Simulation summary

## Al3P2As (Pmn21), (100) face, slab thickness = 9.9 Å
DFT (PBE) results
VBM depth below vacuum: 5.58 eV

## GeSb2Se4 (R3m), sheet, 1 layer
rev-vdW-DF2 results
remark: doubtful
VBM depth below vacuum: 5.03 eV